DFT results

## Re2B (space group I4/mcm), rhenium-site chromium, 1 in every 16 substituted
r²SCAN results
remark: doubtful: it includes the strain energy of another functional's geometry
substitution energy E_sub: -0.35 eV

## wurtzite ZnTe, tellurium-site bismuth, 1 in every 18 substituted
SevenNet-l3i5 (machine-learned potential) results
substitution energy E_sub: 1.46 eV

## ordered Hf0.5Zr0.5S2 (space group C2/m), hafnium-site niobium, 1 in every 6 substituted
SevenNet-0+D3(BJ) (machine-learned potential) results
substitution energy E_sub: 2.12 eV

## Rb2SbCl6 (space group Fm-3m), chlorine-site sulfur, 1 in every 24 substituted
PBE+D3(BJ) results
remark: doubtful: it includes the strain energy of another functional's geometry
substitution energy E_sub: 1.90 eV

## WTeO6 (space group R-3), tungsten-site niobium, biaxially strained by +1% in the ordered crystal's own (0001) plane, 1 out of 4
PET-OMAD-S (machine-learned potential) results
substitution energy E_sub: -0.28 eV

## Ag2PbSnSe4 (space group I-4), tin-site bismuth, 1 in every 4 substituted
PBE results
remark: doubtful: it includes the strain energy of another functional's geometry
substitution energy E_sub: 0.81 eV

## ordered MoSe1.5Te0.5 (space group P3m1), selenium-site antimony (site 2 of 3), doped at 1 in 27, biaxially strained by -1.5% in the (0001) plane
PBE+D3(BJ) results
substitution energy E_sub: 1.80 eV

## famatinite (Cu3SbS4), antimony-site tungsten, 1 in every 4 substituted
BLYP results
remark: doubtful: it includes the strain energy of another functional's geometry
substitution energy E_sub: -1.42 eV

## ordered Ba0.75Sr0.25Si2 (space group R32), silicon-site germanium (site 2 of 2), 1 in every 16 substituted
PBE results
remark: doubtful: it includes the strain energy of another functional's geometry
substitution energy E_sub: -0.15 eV

## alpha-quartz SiO2 (space group P3121), B substituting for Si, 1 in 9
PBE results
substitution energy E_sub: 4.15 eV

## ordered InP0.25As0.75 (space group R3m), arsenic-site carbon (site 1 of 3), 1 in every 12 substituted
PBE+D3(BJ) results
remark: doubtful: it includes the strain energy of another functional's geometry
substitution energy E_sub: 3.18 eV

## BiNbO4 (space group P2/c), niobium-site zirconium, 1 in every 4 substituted
PBEsol results
remark: doubtful: it includes the strain energy of another functional's geometry
substitution energy E_sub: -0.06 eV